r2SCAN+rVV10, averaged at 300 K gives InTaO3 (R-3, rhombohedral) an average hole effective mass of 0.42 m_0.
HSE06 hybrid DFT gives ZnWN2 (R3m, rhombohedral) a calculated minimum direct band gap of 2.56 eV.
r2SCAN, of the electrons alone, at long wavelengths predicts that elpasolite-type Cs2AgInF6 has a refractive index of 1.580 and a Δn of 0.000.
PBE0 gives NaNbSi2O7·3H2O (P1, triclinic) a total magnetic moment per atom of 0.00 Bohr magnetons per atom.